Calculated properties

[RPBE//r2SCAN+rVV10] Si(110), with one H on each top Si atom, etch step (*Si)(*SiH)2Si(OH) + HF(g) → (*SiH)2SiF(OH) + *SiH (HF breaking the Si-Si back bond), 1.25 nm² cell (remark: not checked against measurements): binding energy of the reactant to the surface (negative if bound) = -0.23 eV, E(product) − E(separated reactants) = -0.65 eV
[RPBE//rev-vdW-DF2] reaction of adsorbed Mo(OH)Cl4 with adsorbed hydrogen to form adsorbed MoCl4 and adsorbed H2O on Mo/Si-terminated tetragonal MoSi2(110) (remark: this method puts whole depositions too far uphill): ΔE_rxn (species adsorbed separately) = -0.09 eV
[r2SCAN] In-Ga-Zn oxide (amorphous, 4:1:1 metal atomic ratio), In atom (bonded to 5 O; to 6 O without the defect; 2.89 Å from the defect) at an O vacancy holding one H (charge +1; as H on metal; the missing O was bonded to 3 In; nearest metals In at 2.1 Å, In at 2.2 Å, In at 2.9 Å, In at 3.7 Å and In at 3.7 Å) (remark: such values missed their lab check, which had only other elements; a learned potential made the glass): C_Q(¹¹⁵In) = -277 MHz, ηQ = 0.80
[HSE06] cubic yttrium oxide (Ia-3), Zr atom occupying an Y lattice site paired with the O vacancy, charge 0, spin 1/2, on the Y site with 6 O at a mean 2.28 Å, about C1 symmetry, nucleus: O with 1 Zr at 2.09 Å and 3 Y at 2.28 to 2.34 Å, 2.09 Å from the atom with the most spin: ¹⁷O A_iso = -2.92 MHz, electron–nuclear dipolar coupling constant T for ¹⁷O (A∥ = A_iso + 2T) = -3.97 MHz, CQ(¹⁷O) = -0.73 MHz, quadrupolar asymmetry parameter ηQ = 0.58, net unpaired spin inside the atomic Voronoi polyhedron = 0.047 electrons, atomic p spin population ρp (PAW sphere) = 0.013 electrons
[HSE06 at r2SCAN's lattice] wurtzite AlN (P63mc), Ga on Al's site next to interstitial H, charge -1, Cs symmetry, local vibrational mode: the 2nd highest of 3: harmonic frequency = 1683 cm⁻¹
[HSE06] (0001) GaN capped with Al2SiO5, N atom (bonded to 3 Ga at 1.85 to 1.86 Å; 0.0 Å from the defect's centre; 1.1 Å into the GaN from the interface at the N face (000-1) of GaN) at an N dangling bond (backed by three Ga) (charge -1; 1.1 Å into the GaN from the interface at the N face (000-1) of GaN) in a stack (remark: one small model of the interface): nitrogen partial atomic charge (IAO scheme, ground state) = -0.92 e
[PBEsol] corundum-type gallium oxide, interstitial Mg, q = +2: Mg–O distance to the 6 nearest O neighbors = 2.01 angstrom, harmonic magnesium–oxygen stretch constant for the 6 closest oxygen atoms = 4.2 eV/Å², Mg–Ga distance to the 2 nearest Ga neighbors = 2.38 angstrom, harmonic magnesium–gallium stretch constant for the 2 closest gallium atoms = 8.5 eV/Å²
[HSE06 ΔSCF] β-phase Ga2O3(-201) with an amorphous Al2O3 overlayer, O atom (bonded to 4 Ga at 1.93 to 2.07 Å; 4.6 Å from the defect's centre; 1.6 Å into the β-Ga2O3 from the interface) at an O vacancy (charge +2; 6.0 Å into the β-Ga2O3 from the interface) in a stack (remark: atoms' shifts narrowly missed their lab check; one small model of the interface; the glass has partly ordered): shift in O 1s binding energy relative to the average O 1s line in pristine β-Ga2O3 = 0.61 eV
[PBEsol] (101) surface of α-cristobalite SiO2 with 4.9 Q³ silanols/nm², band of the rock of CH3 bonded to N (the 3rd highest in wavenumber of 4 such; 2 modes per cell) at the reacting site after the step Hf-O-H* + SiH(NMe2)3 → Hf-O-SiH(NMe2)2* + HNMe2 (earlier: HfCl4 binds at O-H and loses Cl as HCl, then H2O replaces the grafted group's Cl with OH, releasing HCl (three times)), A_cell = 1.6 nm² (remark: such values missed their lab check in r2SCAN+rVV10; the product may have lower forms): intensity-weighted average harmonic wavenumber = 1119 cm⁻¹
[RPBE//rev-vdW-DF2] Ru(acac)2(CO)2 adsorbed on Ru(10-15) precovered with 5.9 O per nm², 1.69 nm² cell, acac: acetylacetonate (remark: the same calculation in rev-vdW-DF2 missed its lab check on clean surfaces; the layer rearranges into a higher form than its reference, and a lower one may exist; an adsorbed state may be short-lived; the search may have missed a lower arrangement of the layer): adsorption energy relative to that on the clean surface (positive = destabilized) = 2.01 eV
[HSE06 ΔSCF on r2SCAN geometries] zircon (ZrSiO4), F atom occupying an O lattice site paired with interstitial H, charge 0, atom: F with 1 Si at 2.12 Å, 2 Zr at 2.19 to 2.25 Å and 7 O at 2.37 to 2.74 Å, part of the defect (remark: such values missed their lab check, which had only other elements): F 1s XPS chemical shift vs. F on the O site (q = +1) = -3.16 eV
[r2SCAN] monoclinic hafnium oxide (P2_1/c), Al atom occupying a Hf lattice site paired with a Ba atom occupying a Hf lattice site, ground-state structure at each charge state q (remark: not checked against measurements): relaxation volume in charge state -3 with the Fermi level at the valence band maximum = 17.9 Å^3, relaxation volume ΔV_rel of the -3 charge state, Fermi energy at the conduction band edge = 15.3 Å^3, ∂E^f/∂ε_biax, (001) plane, tensile ε > 0, q = -3, EF = VBM = -285 meV/%, slope of defect formation energy vs. tensile strain, uniaxial stress along [100], charge -3, Fermi level at the valence band edge = -226 meV/%
[LAK on r2SCAN geometries] Ga-Zn-O in the amorphous phase (Ga:Zn at. ratio 2:1), Ga atom (bonded to 5 O at 1.84 to 2.30 Å), defect-free, melt-quenched sample 8 (remark: such values missed their lab check; a learned potential made the glass): ⁷¹Ga quadrupole coupling C_Q (eQV_zz/h) = -14.6 MHz
[ωB97M-V/SMD//B3LYP-D4] the second transition state in the aqueous cleavage of the Si-Si bond of Si(SiH3)2F-SiH3 (a cluster model of silicon) by acid hydrolysis with H3O⁺, 3 further explicit waters, etchant at 1 mol/L, associative path; at this point: Si-Si breaks and 2 H transfers: Wiberg index of the scissile Si–Si bond to the leaving group = 0.31, net atomic charge of the silicon centre from intrinsic atomic orbitals = 0.98 e, intrinsic atomic orbital (IAO) charge of the departing silicon = -0.17 e
[r2SCAN on r2SCAN+rVV10 geometries] amorphous Si40O70 cell representing SiOₓ at x = 1.75, one N2 molecule (remark: not checked against measurements; the glass is a bond-switching model): median lowest-site insertion energy E_ins (5 cells, free-gas reference, negative = bound) = -0.08 eV
[G0W0@ωB97X-D3(BJ)//ωB97X-D3(BJ)] gaseous GaMe2(OPh), name: dimethyl(phenoxo)gallium (remark: not checked against measurements): vertical ionization energy from occupied level 2 (counted from the HOMO, degenerate levels as one) = 9.0 eV, vertical ionization energy from occupied level 3 (counted from the HOMO, degenerate levels as one) = 10.3 eV, vertical ionization energy from occupied level 4 (counted from the HOMO, degenerate levels as one) = 10.5 eV, vertical ionization energy from occupied level 5 (counted from the HOMO, degenerate levels as one) = 11.5 eV, vertical ionization energy from occupied level 6 (counted from the HOMO, degenerate levels as one) = 12.3 eV, vertical ionization energy from occupied level 7 (counted from the HOMO, degenerate levels as one) = 12.8 eV
[ωB97X-D3(BJ)] an intermediate of the gas-phase ligand exchange MoCp2Cl2 + SiH3N(CH3)2 → Mo(N(CH3)2)Cp2Cl + SiH3Cl, singlet, whose only reacting bonds are the old Si-N and the new Mo-N: Si-Cl bond distance (bond that forms during the reaction) = 3.07 angstrom, Mayer bond order (MBO) of the Si–Cl bond created during the reaction = 0.23
[r2SCAN] polar orthorhombic (Pca21) HfO2 with Sc on 12.5% of the cation sites and W on 6.25% of the cation sites, stress-free, one quasi-random Hf26Sc4W2O64 cell (remark: not checked against measurements): bulk modulus K (VRH) = 189 GPa, Hill-averaged shear modulus = 106 GPa
[r2SCAN] In-Ga-Zn oxide (amorphous, 3:2:1 metal atomic ratio), In atom (bonded to 5 O; to 6 O without the defect; 2.42 Å from the defect) at an O vacancy (charge +2; the missing O was bonded to 2 In and 1 Ga; nearest metals Ga at 2.1 Å, In at 2.4 Å, In at 2.4 Å, In at 3.5 Å and Ga at 3.7 Å) (remark: such values missed their lab check, which had only other elements; a learned potential made the glass): C_Q(¹¹⁵In) = 277 MHz, ηQ = 0.77
[LC-ωPBE-D3(BJ)/SMD//B3LYP-D4] the aqueous cleavage of the Si-P bond of SiF3-PH2 (a cluster model of phosphorus-doped silicon) by F⁻, 3 further explicit waters, etchant at 1 mol/L, associative path (remark: this method missed its lab check): largest free energy barrier at 25 °C measured from the reactants or any preceding minimum = 52.1 kJ mol⁻¹, log10 of the pseudo-first-order Eyring rate constant per bond in s⁻¹ at 25 °C and 1 mol/L etchant = 3.7
[DLPNO-CCSD(T)/CBS//B3LYP-D4 plus ωB97M-V/SMD solvation] B–O bond scission via acidic hydrolysis with H3O⁺(aq) in the B(OH)2–OSi(OH)3 cluster model of borosilicate glass, plus 2 explicit H2O, etchant conc. 1 M, proceeding associatively (remark: this method missed its lab check; in ωB97M-V/SMD it lies below a neighboring minimum, so is no barrier from that side; a structure keeps a stray imaginary mode; probably too high, as the hydronium must stay beside the bond): relative Gibbs energy of TS2 (hydrogen transfer, 25 °C, separated reactants as zero) = 66.5 kJ mol⁻¹
[r2SCAN] Al-V co-doped m-HfO2 (P21/c), 9.38 cat% Al and 9.38 cat% V, fully relaxed Hf26Al3V3O64 supercell, one special quasi-random structure (remark: not checked against measurements): one third of the trace of the optical dielectric tensor = 4.74
[rev-vdW-DF2] decomposition of surface-bound OOH to surface-bound O2 and hydrogen adatom on Pt(111) (remark: this method missed its lab check): ETS − EIS, with the adsorbed reactant as initial state = 0.51 eV
[ωB97M-V/SMD//B3LYP-D4] second activated complex formed as H3PO4 splits the aluminum–oxygen bond of Al(OH)F(H2O)-OAl(OH)2(H2O) (a cluster mimicking Al2O3) in aqueous solution, 3 further explicit waters, etchant at 1 mol/L, a path on which the metal first binds the new group; at this point: Al-O breaks: WBI of the Al–O bond to the leaving group = 0.07, net atomic charge of the aluminum centre from intrinsic atomic orbitals = 1.54 e, intrinsic atomic orbital (IAO) charge of the departing oxygen = -0.89 e